Calculated properties

formula; space group; theory; mean Y Bader volume [Å3]; mean Al Bader volume [Å3]; mean N Bader volume [Å3]
Al₇YN₈; #8; r2SCAN meta-GGA; 12.8; 4.0; 17.5